formula & space group & functional & theoretical largest energy gap near the Fermi level [eV] & theoretical gap between the highest occupied and lowest unoccupied levels [eV] \\
\hline
Ag2CdSe4Sn & I-42m & HSE06 & 0.753 & 0.753 \\
CuO2Rb & C2/c & HSE06 & 3.004 & 3.004 \\